{"compound": "α-aluminum oxide", "system": "yttrium–chlorine defect pair (Y_Al–Cl_O), charge 0, spin 1/2, about C1 symmetry, nucleus: Y with 8 O at 2.09 to 3.07 Å and 1 Cl at 2.44 Å, part of the defect and with the most spin", "method": "PBEsol on HSE06 geometries", "remark": "hardly checked against measurements for such a metal; this charge is never the stable one; the orbital term is left out, and may be large; the isotropic part lacks core polarization", "⁸⁹Y Fermi contact coupling a_iso [MHz]": -32.4, "axial component b of the ⁸⁹Y hyperfine tensor (where A∥ = a + 2b) [MHz]": 3.32}